DFT results

| formula | system | functional | remark | result |
|---|---|---|---|---|
| 6-cation-layer free-standing (10-10) slab of hexagonal wurtzite ZnO (P63mc) | 2×1 cell, bare, doped with 1 Ga for Zn and 1 N for O per 34 Å² cell, dopants in the second cation layer | one-shot HSE06 on r2SCAN+rVV10 orbitals and geometries | not checked against measurements | solution energy (taking up β-Ga2O3 and NH3 and giving off wurtzite ZnO and H2O) 1.219 eV per Ga |
| isolated slab with 6 metal-atom layers built from bulk P21/c Hf0.5Zr0.5O2 in the (-111) orientation | Hf and Zr in alternate planes, bare, doped with 2 Ga for Hf and 1 O vacancy per 44 Å² cell, dopants in the middle layers | r2SCAN+rVV10 | not checked against measurements | solution energy per Ga, taking up β-Ga2O3 and giving off monoclinic HfO2 1.320 eV per Ga; absolute value of the change in the vacuum potential jump on dopant incorporation 0.13 eV |